Simulation summary

ScIn2N3 (Cm) was studied in r2SCAN meta-GGA, where its ρ_calc equals 6.21 g/cc, its energy above the convex hull of competing phases equals 94 meV/atom, its E_coh per atom equals 4.56 eV atom⁻¹ and its DOS at the Fermi level equals 0.01 per eV per atom.
Cs2Cu3SbF11 (Cm) was studied in r2SCAN+U, where its site magnetic moment (max.) equals 0.81 μB, its spontaneous magnetization equals 0.00 T and its FM stabilisation energy against the most favourable competing order equals -21 meV per magnetic atom.
HgF2 (Fm-3m) was studied in r2SCAN meta-GGA, where its formation energy per atom equals -1.61 eV atom⁻¹. In experiments on it, the formation enthalpy is -422.6 kJ/mol (fluorite (C1), 298.15 K).
Within r2SCAN+rVV10, BiGaTiS5 (P4mm) is found to have a magnetic moment of 0.00 μB/atom.
Within r2SCAN+U, CoPdZrO6 (P-31m) is found to have a site magnetic moment (max.) of 0.87 μB, a spontaneous magnetization of 0.00 T and a FM stabilisation energy against the most favourable competing order of -4 meV per magnetic atom.
Within r2SCAN meta-GGA, TaSiN3 (Pca21) is found to have a volume of 10.5 A^3/atom.
Within r2SCAN meta-GGA, ScSi2O6 (C2/m) is found to have a formation energy per atom of -2.96 eV atom⁻¹.
Within r2SCAN meta-GGA, BaCaGe2O6 (P-1) (NSP calculation) is found to have a volume of 15.2 A^3/atom.
Y2Mn3P4 (C2/m) was studied in r2SCAN+rVV10, where its formation energy per atom equals -1.06 eV atom⁻¹.
Within r2SCAN meta-GGA, the (112) surface of Fe4NiPt2Ga (I4/mmm) is found to have a surface energy γ of 2.14 J/m^2.
Within r2SCAN meta-GGA, ScNbO3 (P1) is found to have an energy above the convex hull of competing phases of -3 meV/atom.
Within r2SCAN meta-GGA, Pr4Mn8GeSi3C4(111) surface (Pmm2) is found to have a surface energy γ of 1.58 J/m^2.
Within r2SCAN meta-GGA, BeTl2GeSb4 (I-4) is found to have a ρ_calc of 6.60 g/cc, an energy above the convex hull of competing phases of 84 meV/atom, an E_coh per atom of 2.69 eV atom⁻¹ and a DOS at the Fermi level of 0.03 per eV per atom.
MoNi2Si2 (P21/m) was studied in r2SCAN meta-GGA, where its volume equals 12.5 A^3/atom.
Within the RPA on formation and cohesion (on r2SCAN's orbitals), PdTe (R3m) is found to have a RPA energy of formation ΔE_f of -0.35 eV atom⁻¹ and a cohesive energy in the random-phase approximation of 3.25 eV atom⁻¹. In experiments on PdTe (P63/mmc), the formation enthalpy is -39 kJ/mol (298 K) and the cohesive energy is 626 kJ/mol (heats of formation).
Within r2SCAN meta-GGA, AgScMoO5 (C2/m) is found to have a ρ_calc of 4.17 g/cc, an energy above the convex hull of competing phases of 40 meV/atom and an E_coh per atom of 5.63 eV atom⁻¹.
Within r2SCAN+U, Co2VO5 (C2/c) is found to have a volume of 11.9 A^3/atom.
Sc2RhO5 (Cc) was studied in HSE06 hybrid DFT (remark: the magnetic order is undecided), where its magnetic moment equals 0.12 μB/atom.
Within HSE06 hybrid DFT, NaFeS2 (I-42d) is found to have a calculated direct band gap of 2.77 eV.
GdCo2Ga2 (I4/mmm) was studied in r2SCAN meta-GGA, where its shear modulus equals 51 GPa and its modulus of elasticity in tension equals 130 GPa.
CaMgGe2 (C2/m) was studied in r2SCAN meta-GGA, where its formation energy per atom equals -0.48 eV atom⁻¹.
Within r2SCAN meta-GGA, Heusler ScAu2Al(110) surface is found to have a surface energy γ of 1.19 J/m^2.
La5Ru2Bi (I4/mcm) was studied in r2SCAN+DMFT at 600 K with a fixed double counting, where its magnetic-ion character at the poorer band edge in DMFT, set to 0 if gapless or if a wide band determines the gap equals 0.00 %.
BaTi2O4 (P21/m) was studied in r2SCAN+U, where its magnetic moment equals 0.00 μB/atom.
MgZnScAlS5 (P3m1) (gap: HSE06, wavelength: 589, thickness: 500) was studied in r2SCAN with independent particles and HSE06's gap, where absorption reaches 1 per μm (remark: by direct transitions alone, 1.25 eV above the indirect gap), where its E(α = 1 μm⁻¹) equals 2.45 eV.
Within r2SCAN meta-GGA, Ca2ZrO3 (P1) is found to have a magnetic moment of 0.00 μB/atom.
LiCuO2 (P21/c) was studied in r2SCAN+U, where its shear modulus equals 60 GPa and its modulus of elasticity in tension equals 147 GPa.
Within r2SCAN+U, La2NiMnO6 (P-62c) is found to have a volume of 12.0 A^3/atom.
V2CoRu3GeAs (Pmm2) was studied in DFT (PBEsol), where its calculated E_g equals 0.00 eV.
AgCu2AsO4 (C2/c) was studied in r2SCAN+rVV10, where its calculated direct band gap equals 0.97 eV.
Within r2SCAN meta-GGA, Zn3Be2O5 (P3) is found to have a volume of 9.8 A^3/atom.
WMoO3 (R-3) was studied in r2SCAN+U, where its formation energy per atom equals -1.74 eV atom⁻¹.